{"formula": "Cu4In3Sb", "sg": "No. 65", "xc": "PET-OMat-S (machine-learned potential)", "volume [Å3/atom]": 19.9}
{"formula": "BaP2HfO6", "sg": "No. 148", "xc": "MACE-MPA-0+D3(BJ) (machine-learned potential)", "remark": "doubtful: it relaxed to a cell whose proportions differ from the given one's by over 8%", "volume [Å3/atom]": 14.9}